Computed values

Hg2Zn5S5Te2 (space group R3m) by DFT (PBEsol) => average volume per atom 23.3 Å^3/atom
SnGe2N4 (space group Imma) by r2SCAN meta-GGA => me* 0.17 m₀
Hg4Be2TeSe5 (space group Cm) by HSE06 hybrid DFT => average volume per atom 25.4 Å^3/atom
GaAl2P2N (space group Imm2) by PET-OMAD-S+D3(BJ) (machine-learned potential) => K0 110 GPa
InLuSe2 (space group R3m), biaxial ε∥ = +1%, (0001) plane by HISS (remark: without LO-TO splitting) => maximum zone-center phonon frequency (no LO-TO splitting) 168 cm-1
GeSi (space group Iba2) by GFN1-xTB (tight binding) => average volume per atom 21.3 Å^3/atom
TlK2CsCl4 (space group P2/m), biaxial ε∥ = +1.6%, (001) plane by DFT (PBEsol) => calculated energy gap 3.96 eV
ScY2ZnN (space group P4/mmm) by HSE12s => average volume per atom 20.2 Å^3/atom
VNi2Si2 (space group I4/mmm) by r²SCAN+rVV10 => density of states N(E) averaged over approximately EF ± 0.2 eV 0.305 states/eV per atom, electron spin polarization in an energy window around EF -55.49 %, largest local magnetic moment (spin contribution) 1.069 μ_B
AgNi3 (space group Pm-3m), using the Ni3In cell parameters by SevenNet-0 (machine-learned potential) => wavenumber of the lowest-lying optical phonon at the Brillouin zone centre (negative if imaginary) 86.66 cm-1
AuLuSi (space group P63mc), using the LaAuSi cell parameters by vdW-DF2 => density of states N(E) averaged over approximately EF ± 0.2 eV 0.446 states/eV per atom
Ga2ZnCa (space group R-3m) by DFT (PBEsol) => Debye temperature derived from elastic moduli 306.1 K
SrClBr (space group R-3m), (11-20) in-plane biaxial strain of +1%, no out-of-plane cell relaxation by HSE06 hybrid DFT => calculated energy gap 5.80 eV
Na2HgSnSSe3 (space group Cm) by r2SCAN meta-GGA => wavenumber of the lowest-lying optical phonon at the Brillouin zone centre (negative if imaginary) 29.44 cm-1
rhombohedral perovskite AlLaO3, (0001) in-plane biaxial strain of -4.5%, no out-of-plane cell relaxation by SG4 => strain energy 75.19 meV/atom, average of the two in-plane principal stresses (tension taken as positive) -27.36 GPa
MnNiCu2 (space group I4/mmm) by HSE06 hybrid DFT => calculated energy gap 0.00 eV
Tl2LiNa2Br5 (space group C2/m) by DFT (PBEsol) => average volume per atom 28.7 Å^3/atom
AgCaSCl (space group R-3m) by r²SCAN+D3(BJ) => hole effective mass (harmonic mean over directions) 1.038 m₀
Ni4AgZr (space group F-43m) by DFT (PBEsol) => density of states N(E) averaged over approximately EF ± 0.2 eV 0.670 states/eV per atom
LiTaO2 (space group P63/mmc) by DFT (PBEsol) => formation energy per atom -2.47 eV atom⁻¹
Nb4Hf (space group Fmmm) by HSE06 hybrid DFT => density of states N(E) averaged over approximately EF ± 0.4 eV 1.093 states/eV per atom
GaLiY (space group P63/mmc), at 4 GPa by MS1 => average volume per atom 19.8 Å^3/atom
InSiCN (space group P3m1) by DFT (PBEsol) => K0 172 GPa
In2GaAl2As5 (space group I-4m2) by r2SCAN meta-GGA => formation energy per atom -0.48 eV atom⁻¹
Mo4C3 (space group R3m) by PET-OMat-S (machine-learned potential) (remark: without LO-TO splitting) => maximum zone-center phonon frequency (no LO-TO splitting) 674 cm-1
AlIn2P2As (space group P3m1), biaxial ε∥ = +0.5%, (0001) plane by N12 => calculated smallest valence-to-conduction band gap at the same k-point 1.251 eV
MnNa2GeS4 (space group I-4) by DFT (PBEsol) => me* 1.82 m₀
stannite ZnCu2SiS4 by PET-OMAD-S (machine-learned potential) (remark: without LO-TO splitting) => maximum zone-center phonon frequency (no LO-TO splitting) 497 cm-1
TiWSi3C5 (space group P3m1) by r²SCAN+D3(BJ)-ATM+SOC (remark: doubtful: the cell's symmetry or starting geometry may have kept it from a lower structure) => density of states N(E) averaged over approximately EF ± 0.2 eV 0.302 states/eV per atom
Sr2YAuO6 (space group Fm-3m) by DFT-LDA => formation energy per atom -2.47 eV atom⁻¹
WVSi2 (space group P-6m2) by r2SCAN meta-GGA => ρ 8.617 g/cc, avg. NN distance rNN 2.496 Å, length of lattice vector a 2.968 Å, lattice constant c 7.350 Å, ⟨d⟩ from the V site to its 6 NNs 2.480 Å
Co3ZrSi2 (space group P6/mmm) by DFT (PBEsol) => density of states N(E) averaged over approximately EF ± 0.2 eV 0.613 states/eV per atom, G_Hill 139.1 GPa, Hill-averaged Young's modulus 344.5 GPa, C11 397.9 GPa, C12 95.79 GPa, C13 137.3 GPa